When a Zn atom (bonded to 4 O; 3.27 Å from the defect) at interstitial H (charge -1; as H on metal; nearest metals Zn at 1.6 Å, Zn at 1.8 Å, Zn at 3.3 Å, Ga at 3.4 Å and Ga at 3.7 Å) in amorphous InGaZnO4 of low density (5.24 g/cm³) is calculated with DFT-r2SCAN (remark: such values missed their lab check; a learned potential made the glass; usually not the lowest form at this charge), the quadrupole coupling C_Q of ⁶⁷Zn is 32.0 MHz and the field-gradient asymmetry η is 0.30.

We ran LAK on r²SCAN geometries on a Zn atom (bonded to 4 O; 3.32 Å from the defect) at an O vacancy (charge +2; the missing O was bonded to 4 Zn; nearest metals Zn at 2.0 Å, Zn at 2.1 Å, Zn at 2.2 Å, Zn at 2.8 Å and Zn at 3.3 Å) in amorphous mixed oxide of indium, gallium and zinc in the atomic proportions 1:1:4 (remark: such values missed their lab check; a learned potential made the glass) and found that its quadrupole coupling C_Q of ⁶⁷Zn is -20.0 MHz.

When a Zn atom (bonded to 5 O at 1.99 to 2.18 Å) in amorphous mixed oxide of indium, gallium and zinc in the atomic proportions 2:1:2 (defect-free, melt-quenched sample 1) is calculated with HSE06 on r²SCAN geometries (remark: such values missed their lab check; a learned potential made the glass), the quadrupole coupling C_Q of ⁶⁷Zn is -10.4 MHz.

We ran DFT-r2SCAN on a Zn atom (neighbours O at 1.96, 1.98 and 2.15 Å; H at 1.61 Å; nearest metal Zn at 2.89 Å; 1.61 Å from the defect) at an O vacancy holding two H (charge 0; as two H on metals; the missing O was bonded to 2 In and 1 Zn; nearest metals Zn at 1.9 Å, In at 2.0 Å, In at 2.1 Å, In at 3.1 Å and In at 3.4 Å) in amorphous In-Zn oxide (In:Zn = 1:1) (remark: such values missed their lab check; a learned potential made the glass; includes a lasting rearrangement of the glass) and found that its quadrupole coupling C_Q of ⁶⁷Zn is 33.0 MHz and its field-gradient asymmetry η is 0.22.

When a Zn atom (bonded to 4 O at 1.94 to 2.02 Å) (the 3rd highest in coupling of 3 such) in amorphous Ga-Zn-O with Ga:Zn = 1:2 (defect-free, melt-quenched sample 2) is calculated with LAK on r²SCAN geometries (remark: such values missed their lab check; a learned potential made the glass), the quadrupole coupling C_Q of ⁶⁷Zn is -18.8 MHz.

When a Zn atom (bonded to 4 O; 2.67 Å from the defect) at an O vacancy holding one H (charge +1; as H on metal; the missing O was bonded to 1 In and 4 Zn; nearest metals Zn at 1.8 Å, Zn at 2.2 Å, In at 2.2 Å, Zn at 2.6 Å and Zn at 2.7 Å) in amorphous In-Zn-O with In:Zn = 1:5 is calculated with DFT-r2SCAN (remark: such values missed their lab check; a learned potential made the glass), the quadrupole coupling C_Q of ⁶⁷Zn is -16.2 MHz and the field-gradient asymmetry η is 0.40.

When a Zn atom (bonded to 4 O at 1.89 to 2.08 Å) in amorphous Ga-Zn-O with Ga:Zn = 1:5 (defect-free, melt-quenched sample 1) is calculated with r²SCAN with semicore states (remark: such values missed their lab check; a learned potential made the glass), the quadrupole coupling C_Q of ⁶⁷Zn is -33.5 MHz.

When a Zn atom (bonded to 4 O; 3.48 Å from the defect) at interstitial H (charge -1; as a hydroxyl; nearest metals Zn at 2.3 Å, Zn at 2.6 Å, Zn at 2.6 Å, Zn at 2.6 Å and Zn at 2.7 Å) in amorphous In-Zn oxide (In:Zn = 1:2) is calculated with LAK on r²SCAN geometries (remark: such values missed their lab check; a learned potential made the glass; it may ionize in a larger cell; metals trap two of the electrons, and in HSE06 such forms are almost never as stable as charge +1), the quadrupole coupling C_Q of ⁶⁷Zn is -7.6 MHz.

When a Zn atom (bonded to 3 O; to 4 O without the defect; 3.80 Å from the defect) at an O vacancy holding two H (charge +2; as one H on metal and a hydroxyl; the missing O was bonded to 2 In and 2 Zn; nearest metals Zn at 1.9 Å, In at 2.2 Å, In at 2.2 Å, Zn at 2.6 Å and Zn at 3.5 Å) in amorphous mixed oxide of indium, gallium and zinc in the atomic proportions 2:1:1 is calculated with DFT-r2SCAN (remark: such values missed their lab check; a learned potential made the glass), the quadrupole coupling C_Q of ⁶⁷Zn is 51.5 MHz and the field-gradient asymmetry η is 0.55.

When a Zn atom (bonded to 5 O at 2.01 to 2.31 Å) in amorphous In-Ga-Zn oxide (In:Ga:Zn = 3:1:2) (defect-free, quenched sample 2) is calculated with DFT-r2SCAN (remark: such values missed their lab check; a learned potential made the glass), the quadrupole coupling C_Q of ⁶⁷Zn is 22.2 MHz and the field-gradient asymmetry η is 0.46.

When a Zn atom (bonded to 4 O; 3.69 Å from the defect) at interstitial H (charge -1; as H on metal; nearest metals Ga at 1.7 Å, In at 2.1 Å, In at 2.4 Å, Zn at 2.8 Å and In at 3.0 Å) in amorphous mixed oxide of indium, gallium and zinc in the atomic proportions 1:2:1 is calculated with LAK on r²SCAN geometries (remark: such values missed their lab check; a learned potential made the glass; usually not the lowest form at this charge; includes a lasting rearrangement of the glass), the quadrupole coupling C_Q of ⁶⁷Zn is -21.3 MHz.

We ran DFT-r2SCAN on a Zn atom (bonded to 5 O; to 4 O without the defect; 2.17 Å from the defect) at an O vacancy (charge +2; the missing O was bonded to 1 Ga and 3 Zn; nearest metals Ga at 2.1 Å, Zn at 2.2 Å, Zn at 2.2 Å, Zn at 2.2 Å and Ga at 3.0 Å) in amorphous Ga-Zn-O with Ga:Zn = 1:1 (remark: such values missed their lab check; a learned potential made the glass; includes a lasting rearrangement of the glass) and found that its quadrupole coupling C_Q of ⁶⁷Zn is 28.4 MHz and its field-gradient asymmetry η is 0.17.